DFT results

* missing O atom with 2 F atoms added, near the boundary of amorphous HfO2 on amorphous InGaZn4O7, at a depth of 1.8 Å in amorphous InGaZn4O7 from interface 1: HISS (remark: one site in one model; shallow levels aren't counted) stable charge across the gap of amorphous InGaZn4O7 0.00 e